Calculations on the point defect Sb_B in Al7BN8 in Cm (ordered alloy) with DFT-r2SCAN yield a Bader charge of the Sb atom in charge state +2 of 2.41 e, a Bader charge of the Sb atom in charge state +1 of 1.91 e, a Bader charge of the Sb atom in charge state 0 of 1.52 e and a Bader charge of the Sb atom in charge state -2 of 0.35 e.